Simulation summary

ThRh4Si6 [P-6m2]; linear response in PBEsol; electron-phonon coupling constant λ 0.69
TlSrPOS3 [Pnma]; DFT-r2SCAN; density ρ 4.14 g/cm3; decomposition energy ΔE$_d$ (compound minus competing phases) 53 meV atom⁻¹; atomization energy per atom 4.15 eV atom⁻¹